Crystal  Symmetry  System  Method  V/N [Å3/atom]
cubic InB₃P₄  P4̄3m  ε_[111] = +0.8%, uniaxial  PBE  15.1
monoclinic FeMoPPb  Pm  -  vdW-DF-C09  16.3
orthorhombic TiTaAl₄  Imma  (100)-plane biaxial strain: +0.8%  SevenNet-0 (machine-learned potential)  16.2
cubic Li₆NiCl₈  Fm3̄m  -  SevenNet-0 (machine-learned potential)  18.1
monoclinic Ge₅Si₇  Cm  -  GFN1-xTB (tight binding)  22.9
WMoAl10  P312  -  MACE-MPA-0 (machine-learned potential)  15.1
CdIn4As4O  R3m  -  PBE  27.2
MgSnSiO5  Amm2  +1.6% uniaxial strain along [001]  PBE  11.6
Ba2LaCu2VO8  P4/mmm  -  r2SCAN  12.9
trigonal PtCdAl₂  P3̄m1  -  PET-OMAD-S (machine-learned potential)  20.5
hexagonal NiAl₇  P6̄m2  (0001)-plane biaxial strain: +0.75%  PET-OMat-S (machine-learned potential)  15.6
orthorhombic magnesium silicon nitride  Pna2₁  -  SevenNet-0 (machine-learned potential)  10.8